DFT results

crystal	space group	functional	remark	result
CsCl-type PdAl	-	PET-OMAD-S (machine-learned potential)	-	arithmetic mean of the Voigt and Reuss shear moduli 53.38 GPa; aggregate Young's modulus Y (VRH) 143.5 GPa; C11 190.7 GPa; C12 134.9 GPa; C44 82.28 GPa; polycrystalline Poisson's ratio ν (Hill average) 0.344
In3GaSb4	I-42m	PET-OMat-S (machine-learned potential)	-	arithmetic mean of the Voigt and Reuss shear moduli 18.86 GPa; aggregate Young's modulus Y (VRH) 48.35 GPa; highest zone-center phonon frequency of the computed cell 190.8 cm^-1; total energy with respect to the P-4m2-ordered phase -2.575 meV per atom; polycrystalline Poisson's ratio ν (Hill average) 0.282; Vickers hardness (empirical model) 2.848 GPa
Mn3Ir13	Amm2	PET-OMat-S (machine-learned potential)	not the ground state	arithmetic mean of the Voigt and Reuss shear moduli 175.0 GPa; aggregate Young's modulus Y (VRH) 419.1 GPa; polycrystalline Poisson's ratio ν (Hill average) 0.198; longitudinal wave velocity of the polycrystalline aggregate 4.878 km s⁻¹; isotropic aggregate VS 2.994 km s⁻¹; Debye temperature ΘD from the average sound velocity 406.6 K
Rh3NiCu2	P4mm	PET-OMat-S (machine-learned potential)	-	arithmetic mean of the Voigt and Reuss shear moduli 87.21 GPa; aggregate Young's modulus Y (VRH) 227.3 GPa; C11 318.0 GPa; C12 119.0 GPa; C13 159.4 GPa; C33 229.1 GPa
CsGeF3	R3c	SevenNet-0 (machine-learned potential)	-	arithmetic mean of the Voigt and Reuss shear moduli 6.06 GPa; aggregate Young's modulus Y (VRH) 15.64 GPa; C11 20.63 GPa; C12 9.55 GPa; C13 7.73 GPa; C33 20.13 GPa
HfWN	P4/nmm	PET-OMat-S (machine-learned potential)	-	arithmetic mean of the Voigt and Reuss shear moduli 132.5 GPa; aggregate Young's modulus Y (VRH) 339.7 GPa; C11 408.4 GPa; C12 178.1 GPa; C13 175.3 GPa; C33 460.7 GPa
MgAuSb	P63mc	MACE-MPA-0 (machine-learned potential)	-	arithmetic mean of the Voigt and Reuss shear moduli 10.17 GPa; aggregate Young's modulus Y (VRH) 28.58 GPa; C11 73.73 GPa; C12 55.48 GPa; C13 31.60 GPa; C33 70.33 GPa
InTlF6	R-3	GGA-PBEsol	-	arithmetic mean of the Voigt and Reuss shear moduli 16.30 GPa; aggregate Young's modulus Y (VRH) 38.44 GPa; C11 34.04 GPa; C12 0.01 GPa; C13 22.14 GPa
C54H58Sn2	P-1	PET-OMAD-S+D3(BJ) (machine-learned potential)	-	arithmetic mean of the Voigt and Reuss shear moduli 4.16 GPa; aggregate Young's modulus Y (VRH) 10.72 GPa; polycrystalline Poisson's ratio ν (Hill average) 0.287
InBPSb	P3m1	BEEF-vdW	-	arithmetic mean of the Voigt and Reuss shear moduli 43.87 GPa; aggregate Young's modulus Y (VRH) 108.0 GPa; C11 130.1 GPa; C12 36.02 GPa; C13 22.75 GPa
AgAlTiSe4	I-4	PET-OMAD-S (machine-learned potential)	-	arithmetic mean of the Voigt and Reuss shear moduli 11.53 GPa; aggregate Young's modulus Y (VRH) 30.26 GPa; C11 36.13 GPa; C12 14.86 GPa; C13 25.83 GPa; C33 48.42 GPa
Na2GeSSe2	Cmc21	PET-MAD-S 1.6 (machine-learned potential)	-	arithmetic mean of the Voigt and Reuss shear moduli 10.13 GPa; aggregate Young's modulus Y (VRH) 26.93 GPa; polycrystalline Poisson's ratio ν (Hill average) 0.329; longitudinal wave velocity of the polycrystalline aggregate 3.569 km s⁻¹; isotropic aggregate VS 1.801 km s⁻¹; Debye temperature ΘD from the average sound velocity 199.5 K
TaGeSb	P4/nmm	PET-OMat-S (machine-learned potential)	-	arithmetic mean of the Voigt and Reuss shear moduli 71.87 GPa; aggregate Young's modulus Y (VRH) 181.3 GPa; C11 178.5 GPa; C12 108.6 GPa; C13 73.51 GPa; C33 279.1 GPa
Sc5Ga3N8	Cmmm	PET-OMat-S (machine-learned potential)	-	arithmetic mean of the Voigt and Reuss shear moduli 124.6 GPa; aggregate Young's modulus Y (VRH) 306.8 GPa; total energy with respect to the P2/m-ordered phase 12.83 meV per atom; polycrystalline Poisson's ratio ν (Hill average) 0.231; longitudinal wave velocity of the polycrystalline aggregate 8.322 km s⁻¹; isotropic aggregate VS 4.921 km s⁻¹
Mg2SnZnSe4	C2/m	PET-OMat-S+D3(BJ) (machine-learned potential)	-	arithmetic mean of the Voigt and Reuss shear moduli 34.82 GPa; aggregate Young's modulus Y (VRH) 88.14 GPa; polycrystalline Poisson's ratio ν (Hill average) 0.265; longitudinal wave velocity of the polycrystalline aggregate 4.523 km s⁻¹; isotropic aggregate VS 2.556 km s⁻¹; Debye temperature ΘD from the average sound velocity 305.0 K
WRuNi2	I4/mmm	PET-OMat-S (machine-learned potential)	-	arithmetic mean of the Voigt and Reuss shear moduli 115.4 GPa; aggregate Young's modulus Y (VRH) 300.6 GPa; C11 363.7 GPa; C12 238.9 GPa; C13 179.8 GPa; C33 358.5 GPa